DFT results

Ge1 Rh1 Sc1 (Ima2, orthorhombic); DFT-r2SCAN; density of states at the Fermi level 0.44 per eV per atom
Ni7 Pt4 (P1̄, triclinic); DFT-r2SCAN; density of states at the Fermi level 0.93 per eV per atom
Rh9 Ti2 V1 (P4/mmm, tetragonal); DFT-r2SCAN; density of states at the Fermi level 0.64 per eV per atom
LiAgF5 (I-4); DFT-r2SCAN; density of states at the Fermi level 0.071 per eV per atom